Formula  Symmetry  Method  Remark  ΔE_mix vs. Fm-3m AlAs and Fm-3m GaAs [meV/atom]
Al3GaAs4  No. 221  DFT (PBEsol)  doubtful  2.596